Simulation summary

Task: estimate the GFN1-xTB (tight binding) result for monoclinic ordered AgBr0.5I0.5 [C2/m, monoclinic].
Answer: hole mass (harmonic mean over directions) 0.495 m_e

Task: estimate the DFT-LDA result for trigonal ordered AlTe0.25Se0.25S0.5 [P3m1, trigonal].
Answer: hole mass (harmonic mean over directions) 0.298 m_e

Task: estimate the GGA-PBE result for WGeO4 [Pnna] (+0.5% biaxial strain in the (010) plane).
Answer: hole mass (harmonic mean over directions) 2.998 m_e, energy relative to the unstrained cell 0.182 meV/atom and mean in-plane stress, positive in tension 0.750 GPa

Q: What does PW91 give for monoclinic ScLaBr4Cl2 [Pm, monoclinic] (-1.5% strain applied along the [001] axis) (remark: doubtful: the cell may not be fully relaxed)?
A: The hole mass (harmonic mean over directions) is 2.157 m_e.

Q: What does GGA-PBE give for sphalerite ZnSe (-2.4% strain applied along the [110] axis)?
A: The hole mass (harmonic mean over directions) is 0.223 m_e, the energy relative to the unstrained cell is 3.488 meV/atom and the uniaxial stress, positive in tension is -1.868 GPa.
In the lab, unstrained ZnSe (zincblende, F-43m) shows a hole mass of 0.6 m_e (300 K).

Task: estimate the GGA-PBEsol result for trigonal GaLiS2 [P3m1, trigonal].
Answer: hole mass (harmonic mean over directions) 0.852 m_e, shear modulus (Hill average) 17.69 GPa, Young's modulus (Hill average) 46.66 GPa, elastic constant C11 83.77 GPa, elastic constant C12 39.67 GPa and elastic constant C13 21.85 GPa

Task: estimate the DFT-LDA result for tetragonal Ca4P2O [I4/mmm, tetragonal] (under biaxial strain of +2.25% in the (110) plane).
Answer: hole mass (harmonic mean over directions) 0.400 m_e, energy relative to the unstrained cell 8.750 meV/atom and mean in-plane stress, positive in tension 3.032 GPa

Q: What does RPBE give for hexagonal ordered Na0.5Li0.5S [P63/mmc, hexagonal] (+0.8% strain applied along the [1-100] axis) (remark: doubtful: the differences between the cells may be largely numerical noise or rounding)?
A: The hole mass (harmonic mean over directions) is 0.800 m_e.

Q: What does GGA-PBE give for monoclinic ordered InTe0.125Se0.125S0.75 [Cm, monoclinic] (ε_biax = -1.5% in the (010) plane, all other strains zero)?
A: The hole mass (harmonic mean over directions) is 0.792 m_e.

Q: What does LAK give for TiSi2GeO8 [P-1] (at 12 GPa)?
A: The hole mass (harmonic mean over directions) is 1.455 m_e.

Task: estimate the GLLB-SC result for SnZnO2 [P4mm] (at 6 GPa) (remark: doubtful).
Answer: hole mass (harmonic mean over directions) 0.510 m_e

Q: What does GGA-PBEsol give for monoclinic OsSbSe [P21/c, monoclinic] (under biaxial strain of +1.6% in the (001) plane) (remark: doubtful)?
A: The hole mass (harmonic mean over directions) is 0.834 m_e.

Q: What does AM05 give for orthorhombic MgSiAs2 [Pna21, orthorhombic]?
A: The hole mass (harmonic mean over directions) is 0.303 m_e.

Q: What does SCAN give for trigonal ordered Cd0.75Zn0.25Se [P3m1, trigonal]?
A: The hole mass (harmonic mean over directions) is 0.270 m_e.

Q: What does GGA-PBEsol give for rhombohedral PtCdH6 [R-3, rhombohedral] (at a pressure of 1.5 GPa) (remark: doubtful)?
A: The hole mass (harmonic mean over directions) is 0.397 m_e.

Q: What does GGA-PBEsol give for wolframite WNiO4 (remark: doubtful)?
A: The hole mass (harmonic mean over directions) is 1.671 m_e.